Simulation summary

| compound | space group | functional | ΔE_ads of undissociated H2O (relaxed and computed with an ML potential) [eV] |
|---|---|---|---|
| (11-21)-oriented Fe2P-type Pt2Ge surface | - | PET-MAD | -0.18 |
| (10-10)-oriented Ta5Al3B surface | P6_3/mcm | PET-MAD | -0.72 |
| (201)-oriented Er2MgCu2 surface | P4/mbm | PET-MAD | -0.91 |
| (10-17)-oriented Hf2Ta2C3 surface | R-3m | PET-MAD | -1.01 |